First-principles data

[WCl5(H2O)]- (solvent: water), octahedral, triplet
functional: B3LYP-D4/C-PCM with 12 explicit outer waters
remark: a species may have a lower form
mean bond length from W to Cl: 2.420 Å
mean bond length from W to water: 2.040 Å
number of hydrogen bonds donated to the outer waters: 2
number of hydrogen bonds accepted from the outer waters: 5